With r2SCAN+rVV10, we obtain for one K atom on a substrate-free 1T-SnS2 single layer with an isolated S vacancy in the upper atomic plane of S (remark: not checked against measurements) an Eb(top→bottom) through the sheet, referenced to the landing site of 2.21 eV and a penetration barrier from below, relative to the landing site of 2.53 eV.
With HSE06+rVV10 on r2SCAN+rVV10 geometries, we obtain for one Li atom on substrate-free graphene with a complex of one C vacancy and 3 N substitutionals on its rim sites (remark: not checked against measurements; leaving the opening costs more) a through-plane migration barrier across the sheet from the landing site of 0.94 eV.
With r2SCAN+rVV10, we obtain for one In atom on suspended single-layer 1H-MoS2 with a vacancy cluster of one Mo plus its six nearest-neighbour S atoms (remark: not checked against measurements; the empty opening is metastable; the atom falls into the opening, which then holds it; leaving the opening costs more) a through-plane migration barrier across the sheet from the landing site of 0.00 eV.
Calculations on one Pb atom on free-standing monolayer 1H-WS2 with one W vacancy with r2SCAN+rVV10 (remark: not checked against measurements; leaving the opening costs more) yield a through-plane migration barrier across the sheet from the landing site of 1.69 eV.
Calculations on one Al atom on a free-standing h-BN sheet, one layer thick, with a 21.8° grain boundary built from 5-7 dislocation cores with N-N bonds with HSE06+rVV10 on r2SCAN+rVV10 geometries (remark: not checked against measurements; a trap on the path costs more to leave; from below, a trap on the path costs more to leave; the highest hop lies on one face, not in the crossing) yield an Eb(top→bottom) through the sheet, referenced to the landing site of 0.76 eV and a penetration barrier from below, relative to the landing site of 0.74 eV.
With rev-vdW-DF2 on r2SCAN+rVV10 geometries, we obtain for single Zn atom on suspended single-layer 1H-WSe2 with one V_Se in the top face (remark: not checked against measurements; a trap on the path costs more to leave) an Eb(top→bottom) through the sheet, referenced to the landing site of 4.01 eV and a penetration barrier from below, relative to the landing site of 3.92 eV.
With r2SCAN+rVV10, we obtain for one Pt atom on suspended single-layer 1H-MoSe2 with a vacancy cluster of one Mo plus its six nearest-neighbour Se atoms (remark: not checked against measurements; the empty opening is metastable; the atom falls into the opening, which then holds it; leaving the opening costs more) a through-plane migration barrier across the sheet from the landing site of 0.00 eV.
Calculations on single Ru atom on suspended single-layer 1H-TaS2 with one V_S in the top face with rev-vdW-DF2 (remark: not checked against measurements; a trap on the path costs more to leave; from below, a trap on the path costs more to leave) yield an Eb(top→bottom) through the sheet, referenced to the landing site of 1.96 eV and a penetration barrier from below, relative to the landing site of 1.49 eV.
With HSE06+rVV10 on r2SCAN+rVV10 geometries, we obtain for one Mg atom on a substrate-free 1T-PtSe2 single layer with an isolated Se vacancy in the upper atomic plane of Se (remark: not checked against measurements; assumes that the spin changes freely; leaving the opening costs more) an Eb(top→bottom) through the sheet, referenced to the landing site of 1.71 eV and a penetration barrier from below, relative to the landing site of 1.29 eV.
Calculations on Y/1H-WS2 free-standing monolayer with a four-S vacancy cluster made of two adjacent empty columns (one Y atom) with RPBE on r2SCAN+rVV10 geometries (remark: not checked against measurements; a trap on the path costs more to leave) yield a through-plane migration barrier across the sheet from the landing site of 4.02 eV.
Calculations on single Nb atom on suspended single-layer 1H-WSe2 with one V_Se in the top face with HSE06+rVV10 on r2SCAN+rVV10 geometries (remark: not checked against measurements; the top is a crossing of two electronic states; from below, a trap on the path costs more to leave; assumes that the spin changes freely) yield an Eb(top→bottom) through the sheet, referenced to the landing site of 4.11 eV and a penetration barrier from below, relative to the landing site of 1.40 eV.
With r2SCAN+rVV10, we obtain for single Nb atom on freestanding pristine hexagonal bilayer SiO2 (remark: not checked against measurements) a through-plane migration barrier across the sheet from the landing site of 0.71 eV and a permeation barrier across the sheet, referenced to the lowest-energy site of 1.24 eV.
Calculations on one Rh atom on free-standing monolayer 1H-TaS2 with one Ta vacancy with r2SCAN+rVV10 on rev-vdW-DF2 geometries (remark: not checked against measurements; a trap on the path costs more to leave; leaving the opening costs more; noisy, as this method makes the sheet falsely magnetic) yield a through-plane migration barrier across the sheet from the landing site of 0.08 eV.
Calculations on single Ga atom on freestanding 1H-phase MoS2 monolayer with two S vacancies on opposite faces at nearest sites with rev-vdW-DF2 on r2SCAN+rVV10 geometries (remark: not checked against measurements) yield a through-plane migration barrier across the sheet from the landing site of 3.13 eV.
Calculations on one W atom on free-standing monolayer h-BN with a six-atom hole (one ring) whose 6 rim atoms each carry one H with HSE06+rVV10 on r2SCAN+rVV10 geometries (remark: not checked against measurements; the top is a crossing of two electronic states; a trap on the path costs more to leave; assumes that the spin changes freely) yield a through-plane migration barrier across the sheet from the landing site of 0.28 eV.
Calculations on one rhenium atom on an unsupported, defect-free monolayer of 1T-PtS2 with HSE06+rVV10 on r2SCAN+rVV10 geometries (remark: not checked against measurements; assumes that the spin changes freely) yield a through-plane migration barrier across the sheet from the landing site of 1.62 eV and a permeation barrier across the sheet, referenced to the lowest-energy site of 1.50 eV.